monoclinic TlSbSe₂ in P2₁/m, No. 11 / PBE / mass per unit volume: 6.72 g/cm³ / energy relative to competing phases: 18 meV atom⁻¹ / cohesive energy of the solid: 2.82 eV per atom
triclinic CoCrVO₇ in P1, No. 1 / r2SCAN / computed lowest direct bandgap: 0.88 eV